compound & symmetry & theory & quasiparticle band gap from QSGW including vertex corrections [eV] & minimum direct band gap from QSGW with vertex corrections [eV] & expt. \\
\hline
ZrSeS & P3m1 & QSGW with the vertex & 1.58 & 2.25 & ZrSeS (P-3m1): band gap 1.46 eV (single crystal, n-type, approximate) \\
ZrSrN$_2$ & R$\bar{3}$m & QSGW with the vertex & 1.58 & 2.10 & - \\
beta-magnesium arsenide & P$\bar{3}$m1 & QSGW with the vertex & 1.98 & 2.10 & Mg3As2 (cubic, Ia-3): band gap 2.6 eV \\